{"compound": "Fe1 O4 Rb2", "space_group": "Cmcm", "system": "moments aligned ferromagnetically", "method": "DFT (PBEsol)", "formation energy [eV per atom]": -1.5}
{"compound": "Se4 Ti1 Zr3", "space_group": "Fdd2", "system": "under biaxial strain of -1.6% in the (100) plane", "method": "r2SCAN meta-GGA", "volume [Å³ per atom]": 19}